- ordered In₀.₅Ga₀.₅S (space group P6̄m2, No. 187): PBE+D3(BJ) hole effective mass (harmonic mean over directions) 0.368 m_0, polycrystalline shear modulus in the Voigt-Reuss-Hill approximation 18.73 GPa, aggregate Young's modulus Y (VRH) 47.07 GPa, elastic constant C11 88.97 GPa, elastic constant C12 26.43 GPa
- Cs₃BrI₂ (space group C2/m, No. 12): GGA-PBEsol lattice constant a 18.80 Å, cell parameter along the b axis 6.261 Å, unit-cell edge length c 10.86 Å, theoretical density 4.663 g cm⁻³, mean distance to the closest neighbouring atom 3.773 Å, β (conventional cell) 125.2 degrees
- V6GaSi (space group Pm-3), +3% biaxial strain in the (001) plane: vdW-DF-cx density of states within about 0.2 eV of the Fermi energy 1.499 states/eV per atom, maximum spin magnetic moment on a single atom 0.002 μB
- cubic Li₃Bi, +2.4% (001) biaxial strain, out-of-plane dimension fixed: PBE+D3(BJ) lowest ω_opt(Γ) (< 0 if imaginary) 167.6 cm⁻¹